Crystal, Space group, System, Method, Remark, Result
MgNiN₂Cl₂, Amm2, -, rev-vdW-DF2, -, mean density of states in a window of roughly ±0.2 eV centred on EF 0.369 states/eV per atom
Al₃PAs₂, P3m1, +0.5% biaxial strain parallel to (112̄0), DFT (PBE), -, lattice strain Δd/d0 of the (112̄0) planes -0.287 %
GeSi₃O₈, P321, "P321-type order, 50% pairs of dissimilar atoms", DFT (PBE), -, ΔHf -2.5 eV atom⁻¹
SnSSe, R3m, "+1.6% [11̄00] uniaxial strain, lateral dimensions fixed", DFT (PBEsol), -, calculated Eg^dir 0.562 eV
PtCo₃Fe₄, Cmmm, -, DFT (PBEsol), doubtful: it includes the strain energy of another functional's geometry, ΔHf 0.0 eV atom⁻¹
CdZn3O4, P-43m, -, DFT (PBEsol), -, ΔHf -1.3 eV atom⁻¹
Nb₂LiKO₆, R3, -, DFT (PBEsol), -, average volume per atom 12 Å3/atom
Ga₂InN₃, P6₃mc, -1.5% biaxial strain parallel to (0001), HSE06@PBE, -, calculated VBM–CBM gap 1.5 eV